Simulation summary

According to r2SCAN meta-GGA, the (100) surface of tetragonal Fr$_5$HF$_4$ [I4/m] (9.7 Å film) has an ionization potential (IP) of 3.0 eV.
At the r²SCAN-L level, tetragonal IrCu$_2$Al$_3$ [P4/mmm] shows a density of states N(E) averaged over approximately E$_F$ ± 0.4 eV of 0.317 states/eV per atom.
At the MGGAC level, the (110) surface of orthorhombic Zr$_3$RhN [Cmcm] (6.2 Å film) shows a work function φ of 3.1 eV.
At the r2SCAN meta-GGA level, Se substituting for Te (next to 3 Hg and 1 Zn) in HgZnTe2 [Pmn21] (1 in 16) shows a substitution energy of -0.2 eV.
According to r2SCAN meta-GGA, Te$_{\mathrm{I}}$ (site 1 of 4) in orthorhombic NaCa$_2$TlI$_6$ [Amm2] (1 in 18) has a total magnetization of the cell of 1.002 μ_B and a maximum spin magnetic moment on a single atom of 0.435 μ_B.
According to AM05, neutral Vac$_{\mathrm{Au}}$ in rhombohedral Au$_2$GeSb [R$\bar{3}$m] (28-atom cell, from the pure elements) (remark: doubtful: it includes the strain energy of another functional's geometry) has a defect formation enthalpy ΔH$_f$ of 0.2 eV.
At the DFT (PBEsol) level, a slab cut parallel to the (100) plane of ScHfIr$_2$ (about 9 Å thick ({110} on the underlying cubic axes), with Cu for the outermost Ir) shows a work function φ of 3.6 eV.
According to HSE06 hybrid DFT, the (110) surface of tetragonal Ni$_4$CuAl$_3$ [P4/mmm] (10.2 Å film) has a work function φ of 4.8 eV.
At the r2SCAN meta-GGA level, tetragonal Cr$_8$Rh [I4/mmm] shows a density of states N(E) averaged over approximately E$_F$ ± 0.4 eV of 0.935 states/eV per atom.
According to TM, As$_{\mathrm{S}}$ in triclinic InHS [P$\bar{1}$] (1 in 8) (remark: doubtful: it includes the strain energy of another functional's geometry) has a substitution energy of 2.1 eV.
According to r2SCAN meta-GGA, Os$_{\mathrm{Fe}}$ in cubic iron monosilicide (FeSi) [Pm$\bar{3}$m] (12.5% Os) has a lattice parameter along the a axis of 2.762 Å, a mean dopant–neighbour distance over the 8 closest atoms of 2.437 Å and a volume change per atom of 3.913 %.
At the r2SCAN meta-GGA level, the (100) surface of orthorhombic silver aluminum sulfide (AgAlS$_2$) [Pna2$_1$] (16.4 Å film) shows a γ$_{surf}$ of 0.5 J m⁻².
According to N12, Pb10Mg2Te5Se6S [I4mm] (remark: doubtful: the gap is so narrow that the bands may be inverted) has a CBM effective mass of 0.14 m0.
At the DFT-LDA level, tetragonal BaPdInSn$_2$ [I4mm] shows a computed E$_g$ of 0.0 eV.
According to DFT-LDA, the (111) surface of cubic Ni$_6$In$_2$N [Fm$\bar{3}$m] (13.0 Å film) has a density of states N(E) averaged over approximately E$_F$ ± 0.2 eV of 0.781 states/eV per atom.
According to MS-B86bl, Sb$_{\mathrm{S}}$ in tetragonal Hg$_2$ZnSTe$_2$ [I$\bar{4}$m2] (1 in 5) (remark: doubtful) has a total magnetization of the cell of 0.374 μ_B and a maximum spin magnetic moment on a single atom of 0.045 μ_B.
At the MACE-MPA-0 (machine-learned potential) level, Zr2FePtSbAs [Cc] shows a mean atomic volume of 19 Å^3/atom.
At the DFT (PBEsol) level, the (110) surface of Ta2Ni2GeSi [Pmc21] (9.8 Å film) shows a work function φ of 5.1 eV.
At the r2SCAN meta-GGA level, neutral H$_{\mathrm{i}}$ in monoclinic In$_5$AlAs$_3$Sb$_3$ [Pm] (24-atom cell, from the pure elements) shows a defect formation enthalpy ΔH$_f$ of 1.3 eV.
At the vdW-DF level, hexagonal BaPt$_4$Al$_6$ [P$\bar{6}$m2] shows a density of states N(E) averaged over approximately E$_F$ ± 0.4 eV of 0.360 states/eV per atom.
At the HSE06 hybrid DFT level, a (110) film of La2AuGe (about 10 Å thick (on the ordered crystal's own axes)) shows a computed E$_g$ of 0.0 eV.
At the HSE06 hybrid DFT level, Sb$_{\mathrm{Pd}}$ in orthorhombic K$_2$PdS$_2$ [Immm] (1 in 7) shows a computed widest band gap in the vicinity of the Fermi level of 1.224 eV, a computed gap between the highest occupied and lowest unoccupied levels of 1.224 eV, a total magnetization of the cell of 1 μ_B and a maximum spin magnetic moment on a single atom of 0.245 μ_B.
At the MS1 level, YRh2As2 [P4/nmm] shows a density of states N(E) averaged over approximately E$_F$ ± 0.2 eV of 0.558 states/eV per atom.
At the r2SCAN meta-GGA level, the (100) surface of orthorhombic Rh$_3$Ga [Pmmn] (4.4 Å film) (remark: doubtful) shows a density of states N(E) averaged over approximately E$_F$ ± 0.2 eV of 0.950 states/eV per atom.
At the r2SCAN meta-GGA level, neutral Cr$_{\mathrm{Co}}$ in tetragonal Cr$_2$Co [I4/mmm] (27-atom cell) shows an average outward breathing displacement of the defect's nearest neighbours of 0.024 Å and a largest host-atom relaxation distance of 0.044 Å.
According to HSE06 hybrid DFT, the (110) surface of tetragonal Ba$_3$ZnN$_2$O [P4/mmm] (14.4 Å film) has an average nearest-neighbor distance ⟨d$_{NN}$⟩ of 2.265 Å, a film thickness measured between the outermost atomic centers of 11.65 Å and a minimum nearest-neighbour distance of 1.827 Å.
At the HSE12 level, Co substituting for Cu in IrCuAl6 [P4/mmm] (1 in 4) shows a density of states N(E) averaged over approximately E$_F$ ± 0.4 eV of 0.308 states/eV per atom.
According to r2SCAN meta-GGA, neutral Bi$_{\mathrm{Sb}}$ in cubic Ag$_4$BiSb [F$\bar{4}$3m] (48-atom cell) has an average outward breathing displacement of the defect's nearest neighbours of 0.015 Å and a largest host-atom relaxation distance of 0.237 Å.
According to MS1, the (110) surface of tetragonal CrPt$_5$ [P4/mmm] (3.8 Å film) (remark: doubtful: it includes the strain energy of another functional's geometry) has a γ$_{surf}$ of 2.4 J m⁻².
At the DFT (PBEsol) level, the (110) surface of cubic ZrIrNiAl [F$\bar{4}$3m] (4.4 Å film) shows a density of states N(E) averaged over approximately E$_F$ ± 0.2 eV of 0.871 states/eV per atom.
According to DFT-LDA, trigonal ScGa$_2$F$_9$ [P$\bar{3}$m1] has a CBM effective mass of 0.56 m0.
According to HSE06 hybrid DFT, Cd$_{\mathrm{Ag}}$ (next to 6 Ag and 6 Co) in triclinic Co$_5$Ag$_3$ [P1] (1 in 12) (remark: doubtful: it includes the strain energy of another functional's geometry) has a substitution energy of -0.2 eV.